{"compound": "Sc3Co3Al2Te", "space_group": "P4/nmm", "method": "PBEsol", "formation enthalpy [eV/atom]": -0.64}
{"compound": "scheelite-type strontium molybdate(VI)", "space_group": "I41/a, #88", "system": "(0 0 1) slab", "method": "r2SCAN", "valence band maximum below the vacuum level [eV]": 7.40}